Simulation summary

Within GGA-PBEsol, Zr-site Hf (HfZr) in C₄SiTa₂Zr [P3m1, trigonal] (site fraction 1/4) is found to have an average DOS within approximately ±0.4 eV of the Fermi level of 0.439 states/eV per atom.